* zinc-blende InP (F-43m), Au on In's site, charge +1, spin 3/2, about Td symmetry, nucleus: P with 4 In at 2.56 to 2.57 Å, 6.42 Å from the atom with the most spin, mean of 12 alike: DD-PBE0 on HSE06 geometries (remark: the ground state is unsure; the isotropic part lacks core polarization) ³¹P Fermi contact hyperfine constant 6.35 MHz, ³¹P dipolar HFC A_dip (A∥ = A_iso + 2A_dip) 4.55 MHz
* beta-trisilicon tetranitride, Hf_Si-P_Si pair, charge 0, spin 1/2, about C1 symmetry, nucleus: P with 4 N at 1.57 to 1.67 Å, part of the defect, 3.07 Å from the atom with the most spin: DD-PBE0 on HSE06 geometries (remark: this charge is never the stable one; the isotropic part lacks core polarization) ³¹P Fermi contact hyperfine constant 279 MHz, ³¹P dipolar HFC A_dip (A∥ = A_iso + 2A_dip) 11.8 MHz
* zinc-blende GaP (F-43m), Zn on Ga's site next to interstitial H, charge -1, spin 1/2, about Cs symmetry, nucleus: P with 4 Ga at 2.36 to 2.38 Å, 2.38 Å from the atom with the most spin: r²SCAN on HSE06 geometries (remark: this charge is never the stable one; the isotropic part lacks core polarization) ³¹P Fermi contact hyperfine constant 128 MHz, ³¹P dipolar HFC A_dip (A∥ = A_iso + 2A_dip) 13.9 MHz
* ZrSiO4 (I41/amd), P on Si's site, charge 0, spin 1/2, about Cs symmetry, nucleus: P with 4 O at 1.52 to 1.55 Å, part of the defect, 3.69 Å from the atom with the most spin: DD-PBE0 on HSE06 geometries (remark: this charge is never the stable one; the isotropic part lacks core polarization) ³¹P Fermi contact hyperfine constant 1.83 MHz, ³¹P dipolar HFC A_dip (A∥ = A_iso + 2A_dip) 2.62 MHz
* sinoite (disilicon dinitride oxide), Al_Si-P_Si pair, charge -1, spin 1/2, about C1 symmetry, nucleus: P with 1 O at 1.61 Å and 3 N at 1.71 to 1.89 Å, part of the defect and with the most spin: r²SCAN on HSE06 geometries (remark: this charge is never the stable one; the isotropic part lacks core polarization) ³¹P Fermi contact hyperfine constant 2834 MHz, ³¹P dipolar HFC A_dip (A∥ = A_iso + 2A_dip) 116 MHz